DFT results

- Pm-3m FeRh(100)/Fm-3m SrS(100) interface: r²SCAN+rVV10 smallest cross-interface atomic separation 2.70 Å, interface dipole Δ 1.85 eV
- P4$_{2}$/mnm Ti$_{2}$N(111)/Pnma Sb$_{2}$S$_{3}$(100) interface: r²SCAN+rVV10 smallest cross-interface atomic separation 2.29 Å, interface dipole Δ -0.552 eV
- P6$_{3}$/mmc PtSb(10-10)/Fm-3m SrO(100) interface: r²SCAN+rVV10 smallest cross-interface atomic separation 2.03 Å, interface dipole Δ 1.70 eV
- Pm-3m LaB$_{6}$(111)/Fm-3m Li$_{2}$S(111) interface: r²SCAN+rVV10 smallest cross-interface atomic separation 2.30 Å, interface dipole Δ 0.688 eV
- Pbcn FeAl$_{3}$Si$_{2}$(001)/P4/nmm SrHBr(001) interface: r²SCAN+rVV10 smallest cross-interface atomic separation 2.94 Å, interface dipole Δ 0.490 eV
- Pm-3m TiRu(100) on Fm-3m MgO(100), fit 2: r²SCAN+rVV10 smallest cross-interface atomic separation 2.21 Å, interface dipole Δ 1.37 eV
- I4/mmm In(101) on R-3c InF3(01-12): r²SCAN+rVV10 smallest cross-interface atomic separation 2.30 Å, interface dipole Δ -1.09 eV
- Fm-3m Ag(100)/R-3c GaF$_{3}$(11-20) interface, lattice match 3: r²SCAN+rVV10 smallest cross-interface atomic separation 2.43 Å, interface dipole Δ -1.53 eV